| formula | space group | system | method | density of electronic states g(E) within roughly 0.2 eV on either side of the Fermi level [states/eV per atom] |
|---|---|---|---|---|
| Ga4PAsSb2 | #160 | at 6 GPa | MS-PBEl | 0.019 |